{"formula": "Y12Ni6Sn", "sg": "Im-3", "case": "Pd substituting for Ni, 1 in 12", "xc": "r2SCAN+rVV10", "substitution energy [eV]": -0.91}
{"formula": "TiMo3Al12", "sg": "Cm, #8", "case": "substitutional Nb impurity at the Mo site (site 1 of 3), 1 in 6", "xc": "r²SCAN", "substitution energy [eV]": -0.15}
{"formula": "C15 YbPt2", "case": "substitutional Au impurity at the Pt site, 1 in 16", "xc": "HSE06", "remark": "doubtful: it includes the strain energy of another functional's geometry", "substitution energy [eV]": 0.69}
{"formula": "TiMnGa4", "sg": "P4/mmm", "case": "V substituting for Ti, 1 in 4", "xc": "r2SCAN+rVV10", "remark": "doubtful: the cells may be in different spin or electronic states, so their differences needn't come from the stated change", "substitution energy [eV]": 0.10}